- YInSnTe3 (space group P3m1): r2SCAN+rVV10 density 5.91 g/cc, decomposition energy (negative if stable) 54 meV/atom, energy of cohesion 3.84 eV atom⁻¹, DOS at E_F 0.03 per eV per atom